[r²SCAN] WTaB (space group Ima2, #46): mass density = 16.14 g/cm³, signed distance to the hull of all other phases (positive above) = 147 meV per atom, E_coh = 7.83 eV atom⁻¹, Fermi-level density of states = 0.23 per eV per atom
[G₀W₀@r2SCAN, with the vacuum from r2SCAN] (10-1)-oriented monoclinic distrontium silicate surface: G0W0 ionization potential = 7.36 eV, electron affinity χ at the G_0W_0 level = -0.14 eV
[r²SCAN] BeTa2 (space group I4/mcm, #140): atomic volume = 14.8 Å³/atom
[r²SCAN] In3GeO6 (space group Cmc21), (011) surface: E_surf = 0.46 J/m2
[r²SCAN] TiZr2Mg2 (space group I4/mmm, #139): bulk modulus = 67 GPa
[RPBE] (010)-oriented NiY3 surface (space group Pnma, #62): O adsorption energy (RPBE) = -3.30 eV
[r²SCAN] (211)-oriented InTi3C4 surface (space group Pm-3m, #221): workfunction = 3.90 eV
[r²SCAN] MgY2Ge2 (space group Cmmm, #65): shear modulus of elasticity = 51 GPa, elastic modulus = 121 GPa
[r²SCAN] Mn7ZnN2 (space group P4/mmm): magnetic moment per atom = 1.15 μ_B/atom
[r²SCAN] ScSnH (space group Cmcm), (001) surface (remark: perhaps lowered by a distortion): E_surf = 0.66 J/m2
[r²SCAN] MnCoSi2 (space group P21): theoretical bandgap = 0.00 eV
[r²SCAN] ErRhP (space group Pnma), (201) surface: workfunction = 3.59 eV
[a fit to the RPA's screening (on r2SCAN's bands)] SnCa6O8 (space group Fm-3m, #225): reciprocal screening length = 1.40 Å⁻¹
[LDA] Mo (space group Im-3m): mean formation energy of a set of vacancies = 2.94 eV
[r2SCAN, harmonic] IrNi3Sc2Ge4 (space group P4mm, #99): lowest zone-center optical phonon frequency from r2SCAN (imaginary modes shown as negative) = 60 cm⁻¹, highest optical phonon frequency at the Gamma point calculated with r2SCAN without LO/TO splitting = 308 cm⁻¹, minimum r2SCAN phonon frequency at cell-doubling zone-boundary points (negative if imaginary) = -40 cm⁻¹, r²SCAN minimum phonon frequency (negative if imaginary, otherwise set to 0) = -40 cm⁻¹, highest phonon frequency calculated with r2SCAN = 321 cm⁻¹
[r2SCAN+D4] molybdenum sulfoselenide (MoSeS) (space group P-3m1, #164): heat of formation = -0.86 eV atom⁻¹